First-principles data

Compound  Symmetry  Theory  Result
hexagonal In2Ni3Sb  #191  DFT-r2SCAN  volume 17.0 Å³/atom
trigonal O8Zr15  #157  a learned potential, on slabs that it relaxed and DFT didn't  mean surface energy of the equilibrium shape, from slabs that a learned potential relaxed and DFT didn't 1.13 J/m²; share of the equilibrium shape on its main form of face, from slabs that a learned potential relaxed and DFT didn't 60 %; flatness of the equilibrium shape, from slabs that a learned potential relaxed and DFT didn't 3.09; elongation of the equilibrium shape, from slabs that a learned potential relaxed and DFT didn't 1; sphericity of the equilibrium shape, from slabs that a learned potential relaxed and DFT didn't 0.74